{"compound": "corundum (alumina)", "system": "niobium substituting for aluminum (NbAl), charge 0, spin 1, about C3 symmetry, nucleus: O with 3 Al at 1.82 to 1.97 Å and 1 Nb at 2.04 Å, 2.04 Å from the atom with the most spin, mean of 3 alike", "method": "r²SCAN on HSE06 geometries", "¹⁷O quadrupole coupling constant [MHz]": 1.92, "Voronoi atomic spin population ρ [electrons]": 0.087}
{"compound": "a shorted capacitor of tetragonal (P4mm) BaTiO3 (001) on SrO-ended SrRuO3(001) and under Al(001)", "system": "17 cation planes thick, ending in TiO2, cubic perovskite SrRuO3 and fcc Al strained to fit the film, abrupt single-domain model, polarized away from the top interface, reached by spontaneous reversal from the opposite polarity, at the interface that the polarization points toward", "method": "r²SCAN+rVV10", "remark": "not checked against measurements; an electrode reconstructed", "surface density of contacts between the film's Ti and the electrode's O [per nm²]": 6.4, "d_min(Ti_film–O_electrode) [angstrom]": 1.81, "average length of interfacial contacts between Ti atoms of the film and O atoms of the electrode [angstrom]": 1.81, "surface density of contacts between the film's O and the electrode's Sr [per nm²]": 25.4, "d_min(O_film–Sr_electrode) [angstrom]": 2.86, "average length of interfacial contacts between O atoms of the film and Sr atoms of the electrode [angstrom]": 2.86}
{"compound": "S-covered (7.7 per nm²) rearranged C54-TiSi2(001), starting from the bare surface", "system": "A = 1.57 nm² per surface cell", "method": "r²SCAN+rVV10", "remark": "a rebuilt layer, which a real surface needn't reach", "work function [eV]": 4.65, "work function change relative to the unmodified surface [eV]": 0.14}
{"compound": "ordered Hf0.5Zr0.5O2", "space_group": "Pc", "system": "tantalum-hydrogen pair (Ta_Hf–H_i), overall spin moment 1 μB when the defect charge is -1, 0 μB when it is -2, metastable arrangement when it is -1", "method": "DD-r²SCAN", "(1−/2−) defect level above the top of the valence band [eV]": 5.17, "(1−/2−) defect level below the bottom of the conduction band [eV]": 1.16}
{"compound": "monoclinic HfO2", "space_group": "P21/c", "system": "S on O's site next to Ti on Hf's site, charge +4, at a 3-fold site of O, C1 symmetry, local vibrational mode: the highest of 2, mainly a stretch of O-S", "method": "RPBE at r²SCAN's lattice", "remark": "its lab check passed, but had no case like this", "ν_harm [1/cm]": 905}
{"compound": "a-SiO2 with F coverage of 4.1 nm⁻²", "system": "C atom (bonded to 3 C and Hf; one of 2 alike) of intact adsorbed Hf(MeCp)2Me(OMe), coverage = 0.69/nm2", "method": "PBEsol ΔSCF on r²SCAN+rVV10 geometries", "remark": "its lab check passed, but had no case like this; one small patch, and a learned potential made the glass; the surface is metastable, as it has a lower form; partly dissociated, with a bond stretched by over 18%", "C 1s core-level binding energy (CLBE, from the surface's pre-adsorption vacuum level, aligned to one measured peak) [eV]": 290.62}
{"compound": "La on Hf's site in a stack of monoclinic HfO2(010) between TiN(001) electrodes with 3.7 more O per nm²", "system": "5.9 Å from the electrode's outer plane at interface 1, in the monoclinic HfO2, at a site bonded to 7 O, 9.4×10¹³ per cm²", "method": "HSE06 hybrid DFT", "remark": "one site in one model", "charge state q(EF = EF,electrode) [e]": -1, "ΔN_Bader of the electrode due to the defect (positive for electrons gained)": -0.41, "d_min of the La atom (bond to O) [angstrom]": 2.210, "net Bader charge of the La atom [e]": 2.17}
{"compound": "niobium carbide", "space_group": "Fm-3m", "system": "platinum diffusing interstitially", "method": "r2SCAN meta-GGA", "remark": "not checked against measurements", "activation energy for migration in three dimensions [eV]": 2.89, "formation energy of the highest transition state for Pt migration, referenced to bulk Pt [eV]": 10.15, "relative energy of the true interstitial configuration, referenced to the most stable configuration with the atom on a host site [eV]": 0.95, "activation energy for migration as a true interstitial, with no stop on a host atom's site [eV]": 1.94}
{"compound": "the aqueous cleavage of the Ge-O bond of Ge(OH)3-OSiH3 (a cluster model of SiGe's oxide) by F⁻", "system": "6 further explicit waters, etchant at 1 mol/L, associative path", "method": "ωB97M-V/SMD//B3LYP-D4", "remark": "this method missed its lab check; the change with temperature is unreliable", "Gibbs energy of activation at 80 °C taken as the largest increase from the reactants or any preceding minimum [kJ mol⁻¹]": 61.9, "log10 k (Eyring, per bond, k in s⁻¹, 80 °C, 1 M etchant)": 3.7}
{"compound": "purple plague", "space_group": "Fm-3m", "system": "Ar trapped at a vacancy of Al, Ar with 4 Au and 6 Al neighbors, including vacancy formation, chemical potentials from gaseous Ar and pure Al", "method": "r²SCAN+rVV10 on rescaled r²SCAN geometries", "remark": "not checked against measurements", "heat of solution without zero-point correction [eV]": 5.42, "energy of solution corrected for zero-point vibrations using r2SCAN frequencies [eV]": 5.44}
{"compound": "substitutional germanium on an nickel site in a-Ni50Ta50", "system": "unweighted average over sites", "method": "PBEsol on r²SCAN geometries", "remark": "not checked against measurements; a learned potential made the glass; only 2 sites gave a value", "energy of substitution with Ge and Ni chemical potentials taken from the bulk elements [eV]": -0.17}
{"compound": "the reaction MoCp2Cl2* + Al* → MoCp2Cl* + AlCl* on Mo(110)", "method": "harmonic transition-state theory on optB88-vdW//rev-vdW-DF2", "remark": "the same calculation in rev-vdW-DF2 missed its lab check on barriers; an adsorbate's ring lies on the surface, and has nearly left its metal; further bonds break past the saddle", "log10 of the reverse rate constant in s⁻¹ at 300 °C, per site at unit coverages": -12.7}
{"compound": "Mo3Al", "space_group": "Pm-3n", "system": "Ca migration by the vacancy mechanism, on Mo's site, paired with a vacancy of Mo", "method": "RPBE on r²SCAN geometries", "remark": "not checked against measurements; an upper bound; activation energies built on it missed their lab check", "migration barrier Em (∥ [010]) [eV]": 4.28, "upper-bound activation energy for migration in three dimensions [eV]": 4.58, "highest saddle-point energy for solute jumps, relative to the most stable solute–vacancy pair [eV]": 2.50}
{"compound": "one Sc atom on free-standing monolayer 1H-WSe2 with a vacancy of one W and three of its Se neighbours (cut from the upper face)", "method": "rev-vdW-DF2 on r²SCAN+rVV10 geometries", "remark": "the same calculation in r2SCAN+rVV10 missed its lab check", "−ΔE_ads at the most stable site, relative to the free atom [eV]": 6.21, "transition-state energy for penetration relative to the free atom [eV]": -5.72, "energy relative to an adatom on the pristine sheet at its deepest site [eV]": -4.72, "energy of the penetration transition state referenced to the adatom on the pristine sheet [eV]": -4.24}
{"compound": "niobium disilicide", "space_group": "P6_222", "system": "C40 phase, under uniaxial tensile stress along [0001]", "method": "r2SCAN meta-GGA", "remark": "past the first instability in r2SCAN", "lateral strain normal to both the tensile axis and [2-1-10] at 17.5% elongation [%]": -2.5, "lateral strain normal to both the tensile axis and [2-1-10] at 20% elongation [%]": -2.8, "lateral strain normal to both the tensile axis and [2-1-10] at 22.5% elongation [%]": -3.1}
{"compound": "a-CaMgSi2O6", "system": "reaction Ca-O + H2 → Ca-H + H-O of one molecule with one Ca-O bond, one typical bond of length 2.47 Å, attacked Ca linked to 5 O, leaving O linked to 1 Si, 2 Mg and 1 Ca making 92°, 97° and 117° with the bond", "method": "r²SCAN+rVV10", "remark": "this method missed its lab check on reaction energies; a learned potential made the glass; other bonds change too; the search is unsure in glasses with a metal; includes a lasting rearrangement of the glass", "ΔE_rxn (vs. free molecule + empty glass, negative = favourable) [eV]": 2.28}
{"compound": "reaction C2H4* → CH2CH* + H* on RuAl(110)", "method": "non-spin-polarized r²SCAN+rVV10//rev-vdW-DF2", "remark": "the same calculation in rev-vdW-DF2 missed its lab check; these minima needn't be the lowest", "ETS − E_min, with min the local minimum just before the transition state [eV]": 0.257, "reverse barrier from the local minimum just after the transition state [eV]": 0.575}
{"compound": "decomposition of adsorbed CHCCHCO to adsorbed CHCCH and adsorbed CO on the Rh(100) surface", "method": "harmonic transition-state theory on RPBE//rev-vdW-DF2", "200 °C forward rate constant, log10(k/s⁻¹)": 6.6, "300 °C forward rate constant, log10(k/s⁻¹)": 7.7, "400 °C forward rate constant, log10(k/s⁻¹)": 8.5, "log10 of the reverse rate constant in s⁻¹ at 300 °C, per site at unit coverages": 0.4, "log10 of the probability of reaction per surface impingement from the gas at 300 °C": 0.0}
{"compound": "gas-phase dissociative electron attachment e⁻ + VH(NHMe)3 → VH(NHMe)2⁻ + NHMe", "method": "PBE0-D3(BJ)//ωB97X-D3(BJ)", "remark": "not checked against measurements", "reaction threshold energy from thermochemistry at 0 K [eV]": 2.35}
{"compound": "Sc/P co-doped tetragonal HfO2 (P42/nmc) with 6.25% Sc and 6.25% P on the cation sites", "system": "zero external stress, random alloy modelled by one Hf28Sc2P2O64 SQS", "method": "r²SCAN+rVV10", "remark": "the tetragonal cell is distorted, and is tetragonal only on average", "effective coordination of O atoms": 3.0, "mean bond length at O sites [angstrom]": 2.050}
{"compound": "gas-phase dissociation BMe2(NEt2) → BMe(NEt2) + CH3", "method": "CCSD(T)//ωB97X-D3(BJ)", "remark": "not checked against measurements", "BDE(0 K) [eV]": 4.35}
{"compound": "(V_O + F) complex near the SiO2/4H-SiC interface, polar faces", "system": "d = 5.0 Å into a-SiO2 from interface 1, 4H-SiC(0001) Si face / a-SiO2", "method": "r2SCAN meta-GGA", "remark": "one site in one model; not checked against measurements", "binding energy (positive if bound) relative to interstitial F 3.2 Å into the amorphous SiO2 (Fermi level at the VBM of 4H-SiC) [eV]": 5.51, "binding energy (positive if bound) relative to interstitial F 3.2 Å into the amorphous SiO2 (Fermi level at mid-gap of 4H-SiC) [eV]": 2.90, "binding energy (positive if bound) relative to interstitial F 3.2 Å into the amorphous SiO2 (Fermi level at the CBM of 4H-SiC) [eV]": 1.04}
{"compound": "transfer of one chlorine atom from NiCl2* to the surface, leaving NiCl*, on NiAl(110) (Al/Ni-terminated, 7.5 preadsorbed CH3/nm²)", "system": "lateral cell area: 0.94 nm²", "method": "harmonic transition-state theory on RPBE//rev-vdW-DF2", "remark": "the layer has a lower arrangement that the search missed; the saddle has no imaginary mode on a rigid slab; the layer rearranges into a higher form than its reference, and a lower one may exist; the barrier may be too low, as DFT didn't follow the whole path", "log10 of the probability of reaction per impinging gas molecule at 300 °C, provided the layer does not block it": -3.7}
{"compound": "amorphous In-Ga-Zn oxide (In:Ga:Zn = 4:1:1)", "system": "In atom (neighbours O at 2.06, 2.18, 2.20, 2.20 and 2.55 Å; H at 1.87 Å; nearest metal In at 3.14 Å; 1.87 Å from the defect) at an O vacancy holding two H (charge 0; as two H on metals; the missing O was bonded to 4 In; nearest metals In at 2.1 Å, In at 2.2 Å, In at 2.3 Å, In at 2.4 Å and Ga at 3.2 Å)", "method": "LAK ΔSCF on r²SCAN geometries", "remark": "not checked against measurements; a learned potential made the glass", "EB(In 3d) − ⟨EB(In 3d, defect-free film)⟩ [eV]": 0.18}
{"compound": "(11-20) face of 4H-SiC, initially bare, after uptake of 3.7 I per square nanometre", "system": "reaction I(g) → I(surface), A = 1.07 nm² per surface cell", "method": "rev-vdW-DF2//r²SCAN+rVV10", "remark": "r2SCAN+rVV10 missed its lab check on metals", "coverage-averaged reaction energy, 0 → this coverage [eV]": -2.61}
{"compound": "splitting of the Zn(OH)(H2O)2-OGa(OH)2(H2O) cluster at its Zn-O linkage by HF2⁻ in aqueous medium (model for IGZO, ITO and other In, Ga, Zn or Sn oxides)", "system": "3 extra explicit H2O, [etchant] = 1 M, incoming ligand coordinates to the metal first", "method": "r²SCAN-D4/SMD//B3LYP-D4", "remark": "this method missed its lab check; another path, with a much lower barrier, may be taken instead; rough, as its top isn't a saddle; the metal has fewer neighbors than in many solids, so may react far more easily than its film; the metal may hold too few waters; ωB97M-V's barriers on metals are below measured ones; forms with a further bridge, which can be much lower, were left out", "Gibbs energy of activation at 25 °C taken as the largest increase from the reactants or any preceding minimum [kJ mol⁻¹]": 21.3, "log10 k (Eyring, per bond, k in s⁻¹, 25 °C, 1 M etchant)": 9.1}
{"compound": "cleavage of Al(CH3)ClI* into Al(CH3)I* and Cl* on Al/Cu-terminated η2-CuAl(001) (setting with b shortest and a longest)", "method": "optB88-vdW//rev-vdW-DF2", "remark": "this method puts whole depositions too far uphill", "energy of reaction with all species adsorbed separately [eV]": 0.18}
{"compound": "Si vacancy close to the SiO2/strained Si0.75Ge0.25(110) interface (in-plane lattice constant of Si)", "system": "8.7 Å deep in Si0.75Ge0.25, measured from interface 1, 4-fold coordinated by Si", "method": "r2SCAN meta-GGA", "remark": "one site in one model; a nearby site is lower; a lower state of another sort isn't counted; the same calculation in HSE06 missed its lab check", "effective correlation energy U (negative for negative-U behavior), charge state -1 [eV]": 0.12}
{"compound": "Cl adatom on Si-terminated PtSi(011) (b < a < c setting) with 6.3 Cl nm⁻² preadsorbed", "system": "lateral cell area: 1.58 nm²", "method": "rev-vdW-DF2", "remark": "this method missed its lab check on clean surfaces; the layer rearranges into a higher form than its reference, and a lower one may exist", "E_ads (negative if bound) [eV]": -2.46, "weakening of adsorption relative to the clean surface (positive if weaker) [eV]": 1.36}
{"compound": "a-InGaZnO (In:Ga:Zn = 2:1:2)", "system": "In atom (bonded to 5 O at 2.04 to 2.12 Å), defect-free quenched configuration #6", "method": "r2SCAN meta-GGA", "remark": "such values missed their lab check, which had only other elements; a learned potential made the glass", "¹¹⁵In NMR quadrupolar coupling parameter C_Q [MHz]": 232, "asymmetry ηQ of the quadrupole coupling tensor": 0.30}
{"compound": "clean (10-10) surface of AlN", "system": "O atom (bonded to C, and to Al of the surface; O-C 1.33 Å, O-surface Al 1.77 Å; one of 2 alike) of intact adsorbed Mo(CO)6, coverage = 1.08/nm2", "method": "r²SCAN ΔSCF on r²SCAN+rVV10 geometries", "remark": "not checked against measurements; a bond of the surface opens", "core-level O 1s binding-energy shift relative to O bonded to C in gaseous hexacarbonylmolybdenum [eV]": -3.80, "initial-state part of the O 1s shift (relative to O bonded to C in gaseous hexacarbonylmolybdenum) [eV]": -2.72, "final-state (screening) part of the O 1s shift (relative to O bonded to C in gaseous hexacarbonylmolybdenum) [eV]": -1.08}
{"compound": "beta-silicon nitride", "space_group": "P6_3/m", "system": "carbon-titanium pair (CSi–TiSi), energetically preferred configuration in each charge state", "method": "r2SCAN meta-GGA", "remark": "the supercell may bias an open shell's anisotropy; not checked against measurements", "algebraically smallest eigenvalue of Pij, the elastic dipole tensor, in the +1 charge state with EF at the valence-band edge (positive if the crystal expands) [eV]": -4.5, "intermediate principal value of the force dipole tensor (elastic dipole, positive for dilation of the crystal) in the +1 charge state, EF at the valence band top [eV]": -2.8, "maximum principal elastic dipole, charge +1, EF − E_VBM = 0 (positive for expansion) [eV]": 16.7}